First-principles data

## hcp-Ru STGB (11-22)[1-100] with S solute, areal solute density 1/0.95 nm⁻²
PBEsol results
remark: the same calculation in r2SCAN missed its lab check
min E_seg vs. substitutional solute in bulk Ru (E_seg < 0: segregation favored): -0.87 eV